Calculated properties

When a Zn atom (neighbours O at 1.86, 1.92 and 2.14 Å; H at 1.70 Å; nearest metal In at 2.97 Å; 1.7 Å from the defect) at an O vacancy holding one H (charge +1; as H on metal; the missing O was bonded to 1 In and 3 Zn; nearest metals Zn at 1.8 Å, Zn at 2.0 Å, In at 2.2 Å, Zn at 2.6 Å and Ga at 3.3 Å) in InGaZnO4 in the amorphous state is calculated with r²SCAN (remark: not checked against measurements; a learned potential made the glass; without the cell's charged background, about 0.2 eV higher per unit of positive charge; with the core hole its sign may differ), the ΔE_B(Zn 1s, initial state) with respect to the pristine-film Zn average is 0.67 eV and the Zn 1s binding energy shift in the initial-state approximation, relative to the same atom without the defect is 1.10 eV.
We ran r²SCAN on a Zn atom (bonded to 4 O; 3.35 Å from the defect) at an O vacancy holding one H (charge +1; as H on metal; the missing O was bonded to 1 In, 1 Ga and 1 Zn; nearest metals In at 1.8 Å, Zn at 2.5 Å, Ga at 2.6 Å, In at 3.2 Å and Zn at 3.4 Å) in amorphous In-Ga-Zn-O (In:Ga:Zn = 1:1:4) (remark: not checked against measurements; a learned potential made the glass; without the cell's charged background, about 0.2 eV higher per unit of positive charge; with the core hole its sign may differ) and found that its ΔE_B(Zn 1s, initial state) with respect to the pristine-film Zn average is 0.33 eV and its Zn 1s binding energy shift in the initial-state approximation, relative to the same atom without the defect is -0.04 eV.
We ran r²SCAN on a Zn atom (bonded to 4 O; to 5 O without the defect; 2.32 Å from the defect) at an O vacancy (charge +2; the missing O was bonded to 2 In, 1 Ga and 1 Zn; nearest metals In at 2.0 Å, Zn at 2.3 Å, Ga at 2.3 Å, In at 2.7 Å and In at 3.4 Å) in amorphous In-Ga-Zn-O (In:Ga:Zn = 4:2:3) (remark: not checked against measurements; a learned potential made the glass; the structure isn't a minimum in HSE06; without the cell's charged background, about 0.2 eV higher per unit of positive charge; with the core hole its sign may differ) and found that its ΔE_B(Zn 1s, initial state) with respect to the pristine-film Zn average is 0.45 eV and its Zn 1s binding energy shift in the initial-state approximation, relative to the same atom without the defect is 0.44 eV.
When a Zn atom (bonded to 4 O; 2.83 Å from the defect) at an O vacancy holding two H (charge +2; as one H on metal and a hydroxyl; the missing O was bonded to 1 In and 3 Zn; nearest metals In at 2.0 Å, Zn at 2.1 Å, Zn at 2.3 Å, Zn at 2.8 Å and Zn at 3.1 Å) in amorphous In-Ga-Zn oxide (In:Ga:Zn = 3:1:1) is calculated with r²SCAN (remark: not checked against measurements; a learned potential made the glass; without the cell's charged background, about 0.2 eV higher per unit of positive charge; with the core hole its sign may differ), the ΔE_B(Zn 1s, initial state) with respect to the pristine-film Zn average is 0.19 eV and the Zn 1s binding energy shift in the initial-state approximation, relative to the same atom without the defect is 0.05 eV.
We ran r²SCAN on a Zn atom (neighbours O at 1.96, 1.99 and 2.02 Å; H at 1.70 Å; nearest metal Zn at 2.80 Å; 1.7 Å from the defect) at interstitial H (charge -1; as H on metal; nearest metals Zn at 1.7 Å, Zn at 1.8 Å, Zn at 2.6 Å, Zn at 3.3 Å and Zn at 3.3 Å) in amorphous GaZnO_x (Ga/Zn = 1/5) (remark: not checked against measurements; a learned potential made the glass; usually not the lowest form at this charge; without the cell's charged background, about 0.2 eV higher per unit of positive charge; with the core hole its sign may differ) and found that its ΔE_B(Zn 1s, initial state) with respect to the pristine-film Zn average is 0.42 eV and its Zn 1s binding energy shift in the initial-state approximation, relative to the same atom without the defect is 0.24 eV.
We ran r²SCAN on a Zn atom (bonded to 4 O; 4.00 Å from the defect) at interstitial H (charge +1; as a hydroxyl; nearest metals Zn at 2.4 Å, Zn at 2.5 Å, Zn at 2.5 Å, Zn at 2.6 Å and Ga at 2.8 Å) in amorphous In-Ga-Zn oxide (In:Ga:Zn = 1:3:6) (remark: not checked against measurements; a learned potential made the glass; without the cell's charged background, about 0.2 eV higher per unit of positive charge; with the core hole its sign may differ) and found that its ΔE_B(Zn 1s, initial state) with respect to the pristine-film Zn average is 0.36 eV and its Zn 1s binding energy shift in the initial-state approximation, relative to the same atom without the defect is 0.00 eV.
When a Zn atom (with a share of the trapped electrons; neighbours O at 1.96, 2.05 and 2.07 Å; nearest metal In at 2.67 Å; 2.99 Å from the defect) at interstitial H (charge -1; as a hydroxyl; nearest metals Ga at 2.4 Å, Zn at 2.6 Å, In at 2.9 Å, Zn at 3.0 Å and Zn at 3.0 Å) in amorphous In-Ga-Zn oxide (In:Ga:Zn = 1:3:2) is calculated with r²SCAN (remark: not checked against measurements; a learned potential made the glass; metals trap two of the electrons, and in HSE06 such forms are almost never as stable as charge +1; includes a lasting rearrangement of the glass; without the cell's charged background, about 0.2 eV higher per unit of positive charge; with the core hole its sign may differ), the ΔE_B(Zn 1s, initial state) with respect to the pristine-film Zn average is 0.92 eV and the Zn 1s binding energy shift in the initial-state approximation, relative to the same atom without the defect is 0.50 eV.
We ran r²SCAN on a Zn atom (bonded to 4 O; 3.90 Å from the defect) at interstitial H (charge -1; as H on metal; nearest metals Zn at 1.6 Å, Zn at 1.7 Å, In at 2.7 Å, In at 3.4 Å and Ga at 3.6 Å) in amorphous In-Ga-Zn oxide (In:Ga:Zn = 5:1:6) (remark: not checked against measurements; a learned potential made the glass; usually not the lowest form at this charge; includes a lasting rearrangement of the glass; without the cell's charged background, about 0.2 eV higher per unit of positive charge; with the core hole its sign may differ) and found that its ΔE_B(Zn 1s, initial state) with respect to the pristine-film Zn average is -0.38 eV and its Zn 1s binding energy shift in the initial-state approximation, relative to the same atom without the defect is -0.17 eV.